First-principles data

According to r2SCAN+rVV10, a slab model of the orthorhombic Pca21 ZrO2 (001) surface (free-standing, 3 cation layers) (polar axis c, bare, faces named by its polarization as cut) (remark: not checked against measurements; the film left that phase as it relaxed, and what it became depends on the search) has a surface excess stress per side of the slab, parallel to the 5.06 Å cell axis (negative if compressive) of 0.54 N/m, a surface excess stress per side of the slab, at right angles to the 5.06 Å cell axis (negative if compressive) of 2.50 N/m and a magnitude of the excess shear stress per face along the 5.06 Å cell edge of 0.05 N/m.